Simulation summary

According to HSE06 on r²SCAN geometries, an O atom (bonded to 5 Zn; 3.95 Å from the defect) at interstitial H (charge +1; as a hydroxyl; nearest metals Zn at 2.3 Å, Ga at 2.4 Å, Zn at 2.8 Å, In at 3.0 Å and Ga at 3.1 Å) in InGaZnO4 in the amorphous state (remark: such values missed their lab check; a learned potential made the glass; the structure isn't a minimum in HSE06; includes a lasting rearrangement of the glass; the sign means little, as η is near 1) has an oxygen-17 quadrupolar coupling C_Q of 1.38 MHz.